Computed values

amorphous InGaZnO$_4$ with a low mass density of 5.24 g cm⁻³, O atom (neighbours Ga at 1.81 Å (which has 4 O), Ga at 1.89 Å (4 O), In at 2.18 Å (6 O); 2.69 Å from the defect) at an O vacancy (charge +1; the missing O was bonded to 2 Ga and 1 Zn; nearest metals Ga at 1.8 Å, Ga at 1.8 Å, Zn at 2.2 Å, Ga at 3.2 Å and In at 3.4 Å) by HSE06 on r²SCAN geometries (remark: not checked against measurements; a learned potential made the glass; this form is never the stable one in HSE06) -> isotropic ¹⁷O hyperfine coupling -51.5 MHz, principal ¹⁷O hyperfine value (smallest in size) -39.8 MHz, principal ¹⁷O hyperfine value (middle in size) -40.0 MHz, principal ¹⁷O hyperfine value (largest in size) -74.9 MHz
Ru(0001)-(2×2) with 0.25 ML of O in hcp sites, C atom (bonded to 3 H and Si; one of 2 alike) of intact adsorbed SiMe2(NMe2)2, areal coverage of 0.99 per square nanometer by RPBE ΔSCF on r²SCAN+rVV10 geometries (remark: not checked against measurements; the hole is probably overscreened in this small cell; a charge-transfer final state, so the main line may lie higher) -> core-level C 1s binding-energy shift (relative to C bonded to 3 H and Si in gaseous SiMe2(NMe2)2, after adding the adsorbate-free surface's work function) 0.42 eV